Computed values

Crystal & Case & Functional & Remark & Electric quadrupole coupling constant C_Q of the O-17 nucleus [MHz] \\
\hline
underdense amorphous InGaZnO$_{4}$ of density 5.24 g/cm³ & O atom (bonded to 3 In; 2.15 Å from the defect) at interstitial H (charge +1; as a hydroxyl; nearest metals Zn at 2.5 Å, Zn at 2.6 Å, Zn at 2.6 Å, In at 2.7 Å and In at 3.2 Å) & HSE06 on r²SCAN geometries & such values missed their lab check; a learned potential made the glass; includes a lasting rearrangement of the glass & 4.02 \\